DFT results

Task: estimate the DFT-r2SCAN result for H_i-Ga_Ti in rutile TiO2 (charge 0, C1 symmetry, atom: the defect's H, with 1 O and 1 Ti as neighbours) (remark: the perfect host has unstable modes in r2SCAN).
Answer: ∠O–H–Ti 64 degrees, H···A distance (A = nearest acceptor faced by O–H, here O) 2.12 Å, D···A distance (O–H···O, nearest acceptor faced by the bond) 3.08 Å and O-H···O angle to the nearest acceptor that the O-H bond points toward 170 degrees